Within GFN1-xTB (tight binding), 3R-WS2 [R3m] (at 1 GPa) is found to have a lowest Γ-point phonon frequency excluding acoustic modes (imaginary reported as negative) of 312.0 cm⁻¹.
Within DFT-LDA, monoclinic InSe is found to have a lowest Γ-point phonon frequency excluding acoustic modes (imaginary reported as negative) of 48.59 cm⁻¹.
Within DFT (PBEsol), IrO2 [P4_2/mnm, no. 136] is found to have a lowest Γ-point phonon frequency excluding acoustic modes (imaginary reported as negative) of 177.2 cm⁻¹.
cubic antiperovskite Sr3NP was studied in DFT (PBEsol), where its lowest Γ-point phonon frequency excluding acoustic modes (imaginary reported as negative) equals 42.22 cm⁻¹.
Within optB88-vdW, NbP [I4_1md, no. 109] (uniaxial [001] strain of +3%, laterally clamped) is found to have a lowest Γ-point phonon frequency excluding acoustic modes (imaginary reported as negative) of 167.8 cm⁻¹.
beta-tin Si [I41/amd] (-1% biaxial strain in the (001) plane) was studied in DFT (PBEsol), where its lowest Γ-point phonon frequency excluding acoustic modes (imaginary reported as negative) equals 133.5 cm⁻¹.
GeSi3 [P2/m, no. 10] (+0.8% biaxial strain parallel to (001)) was studied in DFT (PBEsol), where its lowest Γ-point phonon frequency excluding acoustic modes (imaginary reported as negative) equals 71.58 cm⁻¹.
Within DFT-LDA, TiScN2 [P4/mmm, no. 123] (under 10 GPa) is found to have a lowest Γ-point phonon frequency excluding acoustic modes (imaginary reported as negative) of 303.6 cm⁻¹.
SmMn2Si2 [I4/mmm] (-1% biaxial strain in the (001) plane) was studied in MACE-MPA-0 (machine-learned potential), where its lowest Γ-point phonon frequency excluding acoustic modes (imaginary reported as negative) equals 145.4 cm⁻¹.
GaInNa2 [F-43m, no. 216] was studied in DFT (PBE) (remark: doubtful), where its lowest Γ-point phonon frequency excluding acoustic modes (imaginary reported as negative) equals 99.47 cm⁻¹.
Within PET-OMat-S (machine-learned potential), InP [P6_3mc, no. 186] (at the lattice parameters of InAs) is found to have a lowest Γ-point phonon frequency excluding acoustic modes (imaginary reported as negative) of 58.75 cm⁻¹.
Within DFT (PBEsol), a 2D form of ZrNCl (ε_biax = -2.4% in plane) is found to have a lowest Γ-point phonon frequency excluding acoustic modes (imaginary reported as negative) of 62.18 cm⁻¹.
Within r2SCAN+D3(BJ), BiOBr [Pnma, no. 62] is found to have a lowest Γ-point phonon frequency excluding acoustic modes (imaginary reported as negative) of 36.25 cm⁻¹.
Within PBE+D3(BJ), SnZrCl8 [P2, no. 3] is found to have a lowest Γ-point phonon frequency excluding acoustic modes (imaginary reported as negative) of 41.63 cm⁻¹, an average high-frequency dielectric constant of 3.433 and a direction-averaged n(0) of 1.853.
Within rev-vdW-DF2, BN [P-6m2, no. 187] (uniaxial strain ∥ [11-20]: -3%) is found to have a lowest Γ-point phonon frequency excluding acoustic modes (imaginary reported as negative) of 40.32 cm⁻¹.
A 2D form of Bi2Te3 was studied in r2SCAN meta-GGA, where its lowest Γ-point phonon frequency excluding acoustic modes (imaginary reported as negative) equals 35.86 cm⁻¹.
wurtzite GaAs [P63mc] was studied in PET-OMat-S+D3(BJ) (machine-learned potential), where its lowest Γ-point phonon frequency excluding acoustic modes (imaginary reported as negative) equals 48.41 cm⁻¹.
Cd4RbP3 [R-3m, no. 166] (at the lattice parameters of KCd4P3) was studied in PET-OMat-S (machine-learned potential), where its lowest Γ-point phonon frequency excluding acoustic modes (imaginary reported as negative) equals 41.17 cm⁻¹.
Hg2Th [P6_3/mmc, no. 194] (-3.6% biaxial strain parallel to (10-10)) was studied in MACE-MPA-0 (machine-learned potential), where its lowest Γ-point phonon frequency excluding acoustic modes (imaginary reported as negative) equals 42.96 cm⁻¹.
Within PET-OMat-S (machine-learned potential), TaNi6Ge3Si3 [P-6m2] is found to have a lowest Γ-point phonon frequency excluding acoustic modes (imaginary reported as negative) of -93.77 cm⁻¹.
Within DFT (PBE), β-CuCl (uniaxial strain ∥ [1-100]: -1%) is found to have a lowest Γ-point phonon frequency excluding acoustic modes (imaginary reported as negative) of 35.10 cm⁻¹.
Within DFT (PBE), C15 Al2Sc (under 2.5 GPa) is found to have a lowest Γ-point phonon frequency excluding acoustic modes (imaginary reported as negative) of 160.2 cm⁻¹.
InAlAsSb [Pmm2] (+0.75% biaxial strain in the (100) plane) was studied in DFT (PBE), where its lowest Γ-point phonon frequency excluding acoustic modes (imaginary reported as negative) equals 57.16 cm⁻¹.
A 2D form of GaInSSe (ε_biax = +3% in plane) was studied in PBE+D3(BJ), where its lowest Γ-point phonon frequency excluding acoustic modes (imaginary reported as negative) equals 49.24 cm⁻¹.
Within DFT-LDA, TiZrBa2O6 [Fm-3m, no. 225] is found to have a lowest Γ-point phonon frequency excluding acoustic modes (imaginary reported as negative) of 108.1 cm⁻¹, an average high-frequency dielectric constant of 5.674, a direction-averaged n(0) of 2.382 and a ne − no of 0.000.
Within optB88-vdW, In2AsSb [P3m1, no. 156] (under 4.5 GPa) is found to have a lowest Γ-point phonon frequency excluding acoustic modes (imaginary reported as negative) of 10.68 cm⁻¹.
AlIn2PSb2 [Imm2, no. 44] was studied in PET-OMAD-S (machine-learned potential), where its lowest Γ-point phonon frequency excluding acoustic modes (imaginary reported as negative) equals 38.09 cm⁻¹.
Within DFT (PBE), WO3 [Pm-3m, no. 221] (+3% biaxial strain parallel to (001)) is found to have a lowest Γ-point phonon frequency excluding acoustic modes (imaginary reported as negative) of -424.8 cm⁻¹.
Within DFT (PBEsol), NbZrC2 [P4/mmm] (on the lattice of HfZrC2) is found to have a lowest Γ-point phonon frequency excluding acoustic modes (imaginary reported as negative) of 201.0 cm⁻¹.
Within DFT (PBEsol), zinc-blende HgSe [F-43m] (-0.75% biaxial strain in the (001) plane) is found to have a lowest Γ-point phonon frequency excluding acoustic modes (imaginary reported as negative) of 125.4 cm⁻¹.
In3Ni3Sb2 [Pmm2, no. 25] was studied in MACE-MPA-0 (machine-learned potential), where its lowest Γ-point phonon frequency excluding acoustic modes (imaginary reported as negative) equals 29.94 cm⁻¹.
ZrPtSi [F-43m] (on the lattice of TiPtSi) was studied in optB88-vdW, where its lowest Γ-point phonon frequency excluding acoustic modes (imaginary reported as negative) equals 254.4 cm⁻¹.